Calculated properties

TeZn (at 1.5 GPa) was studied in GW (G0W0 from PBE), where its computed VBM–CBM gap equals 2.43 eV. When TeZn (zinc blende, F-43m) at ambient pressure is measured, the band gap is 2.25 eV.